Calculated properties

Calculations on Au2SnSb [R-3m] (-1.5% biaxial strain in the (11-20) plane) with HSE12s yield a density of states N(E) averaged over approximately E_F ± 0.2 eV of 0.399 states/eV per atom, a Fermi velocity averaged over the Fermi surface of 11.15 10⁵ m/s, an E_strain of 2.940 meV/atom and an average in-plane normal stress (+ tensile, − compressive) of -1.361 GPa.
With DFT-PBEsol, we obtain for Al2NiRh [Fm-3m, cubic] a density of states N(E) averaged over approximately E_F ± 0.2 eV of 0.609 states/eV per atom, a Fermi velocity averaged over the Fermi surface of 4.908 10⁵ m/s, an intraband plasma frequency ω_p (isotropic average) of 6.474 eV, a (ρλ)_avg over directions of 7.444 10⁻¹⁶ Ω m² and a relative energy vs. the P4/mmm polymorph of 34.37 meV/atom.
With DFT-HSE06, we obtain for Ni3Pt [R-3m, rhombohedral] (+1.5% shear deformation between [1-100] and [0001]) a density of states N(E) averaged over approximately E_F ± 0.2 eV of 0.235 states/eV per atom, a degree of spin polarisation around E_F of 0.06 % and a largest single-site spin moment (m_max) of 1.175 μ_B.
Calculations on Ta3MoCo2 [Fmm2] with rSCAN yield a density of states N(E) averaged over approximately E_F ± 0.2 eV of 0.828 states/eV per atom.